Au2InGa2 (P63/mmc) | r2SCAN + Boltzmann transport (remark: this method missed its lab check) | ρ$_a$(373 K), phonon-limited 12.1 μΩ·cm | c-axis phonon-limited resistivity at 373 K 27.6 μΩ·cm | directionally averaged electron-phonon resistivity at 373 K 14.9 μΩ·cm
rhombohedral Al$_5$Mo (R$\bar{3}$c, #167) | r2SCAN + spin-orbit coupling + Boltzmann transport (remark: the same calculation in r2SCAN missed its lab check) | ρ$_a$(373 K), phonon-limited 26.3 μΩ·cm | c-axis phonon-limited resistivity at 373 K 26.1 μΩ·cm | directionally averaged electron-phonon resistivity at 373 K 26.2 μΩ·cm
B2 NiBe | PBEsol + Boltzmann transport (remark: the same calculation in r2SCAN missed its lab check; the lattice has imaginary phonons at 295 K in one or more functionals) | electron-phonon resistivity ρ$_e$-ph at T = 373 K 8.36 μΩ·cm | electron-phonon resistivity ρ$_e$-ph at T = 673 K 15.0 μΩ·cm
ScCu2Si2 (I4/mmm) | r2SCAN + Boltzmann transport (remark: this method missed its lab check) | ρ$_a$(373 K), phonon-limited 12.2 μΩ·cm | c-axis phonon-limited resistivity at 373 K 13.8 μΩ·cm | directionally averaged electron-phonon resistivity at 373 K 12.7 μΩ·cm